Simulation summary

| crystal | symmetry | system | theory | remark | result |
|---|---|---|---|---|---|
| Al$_{3}$O$_{3}$N in the amorphous state | - | one He atom, most stable location in one simulation box, center-to-nearest-atom distance in undisturbed glass: 2.54 Å, shortest contact: He···O 2.57 Å | r²SCAN on r²SCAN+rVV10 geometries | not checked against measurements; a learned potential made the glass | binding energy of the dissolved species in the host (free gas as zero, negative if bound) 0.15 eV |
| Si$_{40}$C$_{44}$H$_{60}$ model of a-SiC:H at 42 at% H | - | one Ne atom, most favorable site in one cell, center to nearest glass atom 2.33 Å before insertion, shortest contact after insertion 2.38 Å for Ne–H, no thermal motion | r²SCAN+rVV10 | the glass is a bond-switching model | highest harmonic eigenfrequency of the guest with the glass immobilised 120 1/cm; 2nd highest guest harmonic frequency in the frozen-host approximation 90 1/cm; 3rd highest harmonic vibrational wavenumber of the guest in the rigid glass 40 1/cm |
| C at the asymmetric 35.4° grain boundary (1 -4 1)/(-11 -4 5) (Σ27) in bcc Mo | - | minimum-energy arrangement found, solute density 6.33 atoms nm⁻² | PBEsol + Landauer transport | the same calculation in r2SCAN missed its lab check on pure metals' clean boundaries; the solute changed the boundary's structure | additional specific resistance due to the solute 0.241 fΩ m²; resistance-area product 1.15 fΩ m²; average probability that an electron coming from the (1 $\bar{4}$ 1) grain is reflected 59.4 %; average probability that an electron coming from the ($\bar{1}$1 $\bar{4}$ 5) grain is reflected 58.9 %; G/A (Landauer) 0.5145 ×10¹⁵ S/m² |
| orthorhombic ZrSi | Cmcm | zirconium vacancy | RPBE + transition-state theory with r²SCAN vibrations | the same calculation in r2SCAN missed its lab check on diffusion in compounds; a lower path may exist | log10 of the defect diffusion coefficient along the c axis in cm²/s at 300 °C -28.9 |
| reaction Ru(acac)3(g) + 4 SiH2I2(g) → RuSi(s) + SiI4(g) + 3 CH3CHO(g) + 2 CH3CCH(g) + 2 SiI2(g) + 3 CO(g) + 9/2 H2(g) | - | acac: acetylacetonate | optB88-vdW//rev-vdW-DF2 | this method missed its lab check, putting depositions too far uphill | electronic reaction energy ΔE$_{r}$ 9.81 eV; Gibbs free energy change at 200 °C for gaseous reactants and products each at 1 bar 1.23 eV; Gibbs free energy change at 300 °C for gaseous reactants and products each at 1 bar -0.35 eV; Gibbs free energy change at 400 °C for gaseous reactants and products each at 1 bar -1.93 eV |
| single manganese solute atom on a substitutional site 2.2 Å below the (110) surface of tantalum | - | - | rev-vdW-DF2 | this method missed its lab check on pure metals; a lower magnetic state may have been missed | energy of substituting a free manganese atom for tantalum, with the removed atom going to solid tantalum -3.87 eV |
| single Ir adatom at an Ti-substituted B-type step of Ir(111), with every second edge atom replaced by Ti | - | - | r²SCAN+rVV10 | the adatom is metastable, as it's lower once it enters or rearranges the surface; the added element's arrangement is assumed | relative energy of the lower-edge step site (terrace = 0) -1.140 eV |
| dissociative attachment of a free electron to an isolated BH molecule producing B and H⁻ | - | - | CCSD(T)//ωB97X-D3(BJ) | not checked against measurements | thermodynamic energy threshold E$_{thr}$ at 0 K 2.78 eV |
| diamond cubic Si | Fd$\bar{3}$m | titanium interstitial, charge +1, spin 3/2, about Td symmetry, nucleus: Si with 4 Si at 2.35 to 2.42 Å and 1 Ti at 2.77 Å, 2.77 Å from the atom with the most spin, mean of 6 alike | r²SCAN on HSE06 geometries | the isotropic part lacks core polarization | ²⁹Si isotropic hf coupling (A$_{xx}$ + A$_{yy}$ + A$_{zz}$)/3 -1.47 MHz; ²⁹Si anisotropic HFCC A$_{aniso}$ (A∥ = A$_{iso}$ + 2A_aniso) -3.60 MHz |
| gas-phase dissociative electron attachment e⁻ + AlHEt2 → AlEt2⁻ + H | - | - | PBE0-D3(BJ)//ωB97X-D3(BJ) | not checked against measurements | thermodynamic energy threshold E$_{thr}$ at 0 K 2.51 eV |
| orthorhombic RuB$_{2}$ | Pmmn | geometry optimized at the r²SCAN level, axis convention a < c < b | LAK + Boltzmann transport with a constant relaxation time | the same calculation in r2SCAN missed its lab check on Hall coefficients for a constant mean free path; a component's sign depends on the scattering that is assumed | initial slope dρ_H/dB of the ordinary Hall resistivity for B ∥ a at 295 K (negative if electron-like) 0.296 ×10⁻¹⁰ m³/C; ordinary R$_{H}$ (B ∥ b, B → 0, 295 K) 2.76 ×10⁻¹⁰ m³/C; ordinary Hall coefficient R$_{0}$ in the low-field limit (T = 295 K, H ∥ c, negative for electrons) 6.43 ×10⁻¹⁰ m³/C; ordinary Hall coefficient R$_{0}$ in the weak-field limit at 295 K, averaged over directions (negative for electron-like carriers) 3.16 ×10⁻¹⁰ m³/C |
| gas-phase dissociative electron attachment e⁻ + B(OiPr)3 → B(OiPr)2⁻ + OiPr | - | - | ωB97M-V//ωB97X-D3(BJ) | not checked against measurements | thermodynamic energy threshold E$_{thr}$ at 0 K 5.32 eV |
| Mo substituting for Rh at the Σ3 (112)[1-10] symmetric tilt grain boundary in CsCl-type RhAl | - | one solute atom per 0.87 nm² | DFT-PBEsol | not checked against measurements | solute-induced change in the work of separation per solute atom in the Rice-Wang model, lowest-energy site on either fracture surface (negative = embrittling) 0.83 eV |
| a-In–Ga–Zn–O with cation ratio In:Ga:Zn = 1:1:2 | - | O atom (neighbours Ga at 1.80 Å (which has 4 O), Ga at 1.84 Å (4 O), Zn at 2.07 Å (4 O)), no defects, quench #2 | HSE06 ΔSCF on r²SCAN geometries | not checked against measurements; a learned potential made the glass | O 1s XPS binding energy shift vs. the mean over O atoms in the defect-free film 0.48 eV |
| the gas-phase dissociation OsO3F⁺ → OsO3 + F⁺ | - | - | ωB97M-V//ωB97X-D3(BJ) | not checked against measurements; unsure, as CCSD(T) disagrees | energy change on dissociation at 0 K 10.28 eV |
| amorphous In-Ga-Zn oxide (In:Ga:Zn = 1:2:1) | - | Ga atom (neighbours O at 1.81, 1.85, 1.89 and 1.90 Å; nearest metal Zn at 3.04 Å; 3.02 Å from the defect) at interstitial H (charge +1; as a hydroxyl; nearest metals Zn at 2.3 Å, Ga at 2.5 Å, In at 2.7 Å, Zn at 2.8 Å and Ga at 3.0 Å) | DFT-r2SCAN | not checked against measurements; a learned potential made the glass; includes a lasting rearrangement of the glass; without the cell's charged background, about 0.2 eV higher per unit of positive charge; with the core hole its sign may differ | initial-state Ga 1s binding energy relative to the average for gallium in the defect-free film -0.18 eV; initial-state chemical shift of the Ga 1s XPS binding energy from the same atom's defect-free value -0.26 eV |